Simulation summary

formula & symmetry & system & theory & remark & result & expt. \\
\hline
cubic BAs & F-43m & - & LDA & - & mean electronic dielectric constant ε_∞ 9.672; directionally averaged long-wavelength refractive index 3.110; birefringence n_∥ − n_⊥ relative to the optic axis 0.000 & refractive index = 3.04 (zincblende, at 908 nm) \\
rhombohedral LiYF2I2 & R3m, No. 160 & - & PBE+D3(BJ) & - & mean electronic dielectric constant ε_∞ 3.557; directionally averaged long-wavelength refractive index 1.886 & - \\
tetragonal ordered Hf0.5Ti0.5O2 & I-4m2, No. 119 & under 5 GPa & PBE & - & mean electronic dielectric constant ε_∞ 5.369; directionally averaged long-wavelength refractive index 2.317; birefringence n_∥ − n_⊥ relative to the optic axis -0.151 & Hf0.5Ti0.5O2 (orthorhombic, Pbcn): refractive index = 2.08 (film, at 550 nm, as deposited, XPS Hf:Ti 0.48:0.52) \\
chalcopyrite silver aluminum telluride & - & +1.5% strain applied along the [100] axis & LDA & doubtful & mean electronic dielectric constant ε_∞ 9.281; directionally averaged long-wavelength refractive index 3.046 & - \\
cubic KBaPbNbO6 & F-43m, No. 216 & - & PBEsol & - & mean electronic dielectric constant ε_∞ 5.719; directionally averaged long-wavelength refractive index 2.392; birefringence n_∥ − n_⊥ relative to the optic axis 0.000 & - \\
cubic barium zirconate & Pm-3m, No. 221 & -0.8% strain applied along the [110] axis & PBEsol & - & mean electronic dielectric constant ε_∞ 4.944 & unstrained BaZrO3 (Pm-3m): electronic permittivity = 4 \\
ZrSiC2 & P63mc & - & LDA & doubtful & mean electronic dielectric constant ε_∞ 14.61; directionally averaged long-wavelength refractive index 3.823 & - \\
orthorhombic HfSn3O8 & Pmmm, No. 47 & +4.5% (010) biaxial strain, out-of-plane dimension fixed & PBEsol & doubtful & mean electronic dielectric constant ε_∞ 5.213; directionally averaged long-wavelength refractive index 2.283 & - \\
cubic germanium nitride (Ge3N4) & I-43d, No. 220 & - & LDA & - & mean electronic dielectric constant ε_∞ 5.934 & - \\
zinc-blende AlP & F-43m & at 3 GPa & PBEsol & - & mean electronic dielectric constant ε_∞ 8.296; directionally averaged long-wavelength refractive index 2.880; birefringence n_∥ − n_⊥ relative to the optic axis 0.000 & AlP (F-43m) at ambient pressure: electronic permittivity = 7.54; AlP (zincblende, F-43m) at ambient pressure: refractive index = 3 (298 K) \\
zinc-blende CdS & F-43m & at 1 GPa & PBE & doubtful & mean electronic dielectric constant ε_∞ 6.212; directionally averaged long-wavelength refractive index 2.492 & CdS (hawleyite, F-43m) at ambient pressure: refractive index = 2.5 (at 589 nm); CdS (zincblende, F-43m) at ambient pressure: electronic permittivity = 5.27 \\
tetragonal barium titanate & - & - & PBE & - & mean electronic dielectric constant ε_∞ 5.825; directionally averaged long-wavelength refractive index 2.413; birefringence n_∥ − n_⊥ relative to the optic axis -0.223 & electronic permittivity = 5.8 (from n squared), refractive index = 2.365 (at 546 nm), size of the birefringence = 0.064 (single crystal, at 600 nm) \\